Computed values

Compound; Case; Theory; Working capacity [mmol/g]
CAN-structured SiO₂ molecular sieve under 1.5 bar at 285 K; 20% Xe/Kr feed, P_des = 0.02 bar; PBE-D4; 0.0121